DFT results

At the r²SCAN+rVV10 with HSE06 band edges level, CoSi₂(111) (Fm3̄m) on a SnO(001) (P4/nmm) substrate (remark: this method failed a lab check: a barrier's change between two metals on one substrate) shows an n-type barrier height of -0.22 eV and a p-type barrier height of 0.46 eV.
At the r²SCAN with hybrid band edges level, a-Zn₀.₆Hf₀.₄O₁.₄/GaN (remark: a learned potential made the glass) shows a valence-edge offset (hole barrier) of 0.688 eV.
According to r²SCAN+rVV10, Cmcm HfTe5(010) on R-3c AlF3(0001) has a d_min (film–substrate) of 3.25 angstrom and an interface dipole of -0.20 eV.
At the r²SCAN+rVV10 level, an InGaAs₂(112) (P4̄m2) [zincblende (110)]/CdSe(110) (F4̄3m) heterostructure, coincidence cell 2 (remark: not checked against measurements) shows a ΔE_v (InGaAs₂ relative to CdSe) of 0.77 eV and a ΔE_c (InGaAs₂ relative to CdSe) of 0.09 eV.
According to r²SCAN+rVV10, a Mg(101̄1) (P6₃/mmc)/ZrSiO₄(110) (I4₁/amd) stack has a d_min (film–substrate) of 1.96 angstrom and an interface dipole of -0.16 eV.
At the r²SCAN+rVV10 level, an InPO₄(001) (Cmcm)/InF₃(101̄4) (R3̄c) stack shows an ideal work of separation (W_sep) of 1.79 J/m², a d_min (film–substrate) of 2.03 angstrom and an interface dipole of -0.84 eV.
At the r²SCAN+rVV10 with HSE06 band edges level, a GaAs(100) (F4̄3m)/Ba₃In₂O₆(001) (I4/mmm) heterostructure shows a ΔE_v (GaAs relative to Ba₃In₂O₆) of 2.11 eV and a ΔE_c (GaAs relative to Ba₃In₂O₆) of 1.30 eV.
At the r²SCAN+rVV10 with HSE06 band edges level, F-43m GaSb(110) on F-43m CdSe(110) (remark: this method missed its lab check) shows a ΔE_c (GaSb relative to CdSe) of 0.65 eV.
At the r²SCAN+rVV10 level, a NbGa₃(001) (I4/mmm)/BaMg₂As₂(0001) (P3̄m1) stack (remark: this method failed a lab check: work of separation) shows an ideal work of separation (W_sep) of 1.23 J/m².
According to r²SCAN+rVV10, a Zn(0001) coating on Sc₂O₃(110) (remark: this method failed a lab check: a work of adhesion's change between two substrates) has a separation work of 0.78 J/m², a work of adhesion W_ad (at most 2γ_metal) of 0.78 J/m² and a Young–Dupré contact angle of 69 deg.
According to r²SCAN+rVV10 with HSE06 band edges, an Ag₂O₃(010) (Fdd2)/GeSe(001) (Pnma) heterostructure has a ΔE_v (Ag₂O₃ relative to GeSe) of -1.32 eV and a ΔE_c (Ag₂O₃ relative to GeSe) of -0.95 eV.
According to r²SCAN+rVV10 with HSE06 band edges, a Cr(110) coating on Y₂SiO₅(1̄11) has an n-type barrier height of 2.47 eV.
According to r²SCAN+rVV10, a FeP₂(010) (Pnnm)/Ca₃SnO(110) (Pm3̄m) stack has an ideal work of separation (W_sep) of 1.34 J/m², a d_min (film–substrate) of 2.67 angstrom and an interface dipole of 3.16 eV.
At the r²SCAN+rVV10 level, a SiGe(110) (F4̄3m)/AlGaAs₂(100) (P4̄m2) [zincblende (110)] heterostructure, coincidence cell 3 (remark: this method missed its lab check) shows a ΔE_v (SiGe relative to AlGaAs₂) of 0.52 eV and a ΔE_c (SiGe relative to AlGaAs₂) of -0.17 eV.
According to r²SCAN+rVV10 with HSE06 band edges, a ZnGeAs₂(100) (I4̄2d)/AlGaAs₂(001) (P4̄m2) [zincblende (100)] heterostructure, coincidence cell 3 (remark: not checked against measurements) has a ΔE_v (ZnGeAs₂ relative to AlGaAs₂) of 0.39 eV and a ΔE_c (ZnGeAs₂ relative to AlGaAs₂) of -0.33 eV.
According to r²SCAN+rVV10 with HSE06 band edges, a Ta₃N₅(110) (Cmcm)/InGa₃N₄(010) (Cm) [wurtzite (11-20)] heterostructure has a ΔE_v (Ta₃N₅ relative to InGa₃N₄) of -0.24 eV and a ΔE_c (Ta₃N₅ relative to InGa₃N₄) of -0.19 eV.
At the r²SCAN+rVV10 with HSE06 band edges level, Nb(100) (Im3̄m) on a TaON(111̄) (P2₁/c) substrate (remark: this method failed a lab check: a barrier's change between two metals on one substrate) shows an n-type barrier height of 0.49 eV and a p-type barrier height of 2.59 eV.
According to r²SCAN+rVV10, R-3m PdCoO2(0001) on P21/m ZrS3(001) (remark: this method failed a lab check: work of separation) has an ideal work of separation (W_sep) of 2.49 J/m².
At the r²SCAN+rVV10 level, an Er(101̄1) (P6₃/mmc)/Y₂GeO₅(101̄) (C2/c) stack shows a d_min (film–substrate) of 2.17 angstrom and an interface dipole of 0.16 eV.
At the r2SCAN meta-GGA level, a film of Ag on AlGaSb₂(001) shows a specific interface energy γ_i of 0.68 J/m².
At the r2SCAN meta-GGA level, largely disordered PbSc/a-Al₂O₃, with 4.5 O/nm² at the interface (remark: a learned potential made the glass; this method failed its lab check) shows a Φ_m,eff of 3.913 eV.
According to r²SCAN+rVV10, R-3m Pt3Te4(0001) on Pn-3m SiC2N4(100) (remark: this method failed a lab check: work of separation) has an ideal work of separation (W_sep) of 0.45 J/m².
At the r2SCAN meta-GGA level, crystalline Mo₃TaC₄/a-Al₂O₃, with 7 O/nm² at the interface (remark: a learned potential made the glass; this method failed its lab check) shows a Φ_m,eff of 4.982 eV.
According to r²SCAN+rVV10 with HSE06 band edges, LaZn(111) (Pm3̄m) on a SiC₂N₄(111) (Pn3̄m) substrate (remark: this method failed a lab check: a barrier's change between two metals on one substrate) has an n-type barrier height of 1.59 eV and a p-type barrier height of 3.97 eV.